{"formula": "tetragonal Ti3Ge2(211)", "sg": "P4/mbm, #127", "xc": "DFT (r2SCAN)", "work function [eV]": 4.1}
{"formula": "Mn8Ni9Al18Bi", "sg": "C2/m", "xc": "DFT (r2SCAN)", "shear modulus [GPa]": 61, "Young's modulus [GPa]": 156}
{"formula": "monoclinic HgThN", "sg": "P2_1/m, #11", "xc": "r2SCAN, harmonic", "lowest optical phonon at Γ (negative if imaginary) by r2SCAN [cm⁻¹]": 42, "highest phonon at Γ without the LO shift by r2SCAN [cm⁻¹]": 530, "lowest phonon among the waves that double the cell (negative if imaginary) by r2SCAN [cm⁻¹]": 18, "top of the phonon spectrum by r2SCAN [cm⁻¹]": 644}
{"formula": "perovskite GdNiO3(121)", "sg": "Pnma, #62", "xc": "PET-MAD, on structures that it relaxed and DFT didn't", "remark": "on (121), O next to Ni, H to Ni and O", "barrier to splitting adsorbed H2O by a learned potential, which relaxed the structures [eV]": 0.22, "transition-state energy for splitting H2O by a learned potential, which relaxed the structures [eV]": -0.89}